1. In1 S2 Tl1 in I222: optB86b-vdW heat of formation -0.4 eV/atom
2. Co1 Cu1 in P-6m2: DFT-PBEsol heat of formation 0.2 eV/atom
3. GaInP2 in Pm: MACE-MPA-0 (machine-learned potential) heat of formation -0.3 eV/atom
4. In4 P1 Sb3 in Pmm2: DFT-PBEsol heat of formation -0.1 eV/atom
5. Ga1 Sb1 Se2 Te1 in R3m, two-dimensional structure, 1 monolayer: PBE+D4 heat of formation -0.2 eV/atom
6. matlockite-type BiOCl: SevenNet-0+D3(BJ) (machine-learned potential) heat of formation -1.5 eV/atom [observed: formation enthalpy = -366.9 kJ/mol (tetragonal, 298 K)]
7. Cl1 P1 Pb1 Ta1 in P3m1: PBE+D3(BJ) heat of formation -0.6 eV/atom
8. Al1 N3 Sc2 in I4/mmm: PET-OMAD-S (machine-learned potential) heat of formation -1.8 eV/atom
9. Cd4 Mg1 Se2 Te4 Zn1 in P3m1: DFT-PBEsol heat of formation -0.5 eV/atom
10. Al1 Ga5 N3 P3 in Cm: DFT-PBE heat of formation -0.4 eV/atom
11. Cd1 Pb1 S1 Se1 in R3m: SevenNet-0 (machine-learned potential) heat of formation -0.5 eV/atom
12. O4 S3 Se1 Th4 in I4mm: DFT (LDA) (remark: doubtful: it includes the strain energy of another functional's geometry) heat of formation -3.3 eV/atom
13. N5 Nb4 Ta1 in I4/m: DFT-PBEsol heat of formation -1.2 eV/atom
14. Al6 Ge1 Si1 in P-6m2: MACE-MPA-0 (machine-learned potential) heat of formation 0.1 eV/atom
15. Co5Cu in P-62m: WC (remark: doubtful: it includes the strain energy of another functional's geometry) heat of formation 0.1 eV/atom
16. PtAuSn2 in P-3m1: DFT-PBE heat of formation -0.4 eV/atom
17. F1 N1 Sr2 in R-3m: PET-MAD-S 1.6 (machine-learned potential) heat of formation -2.1 eV/atom
18. As2 In4 N1 P1 in Cm: DFT-PBE heat of formation 0.0 eV/atom
19. tetradymite-type Sb2SeTe2: DFT (r2SCAN) (remark: doubtful: it includes the strain energy of another functional's geometry) heat of formation -0.2 eV/atom
20. Li2 Na2 Nb3 O12 Ta1 in R3: r2SCAN+D3(BJ) heat of formation -2.8 eV/atom
21. As2Se3 in C2/m: MACE-MPA-0+D3(BJ) (machine-learned potential) heat of formation -0.1 eV/atom [observed: As2Se3 (phase not stated): formation enthalpy = -103 kJ/mol (single crystal, 298.15 K, uncertainty 21 kJ/mol, direct synthesis calorimetry)]
22. Mg3 O4 Pb1 in I4mm: DFT (LDA) heat of formation -2.2 eV/atom
23. BiSb3Te6 in Pm, sheet, 1 layer: PBE+D3(BJ) heat of formation -0.1 eV/atom
24. Al1 Li1 Si1 in P4/nmm: r2SCAN+D3(BJ) (remark: doubtful: it includes the strain energy of another functional's geometry) heat of formation -0.2 eV/atom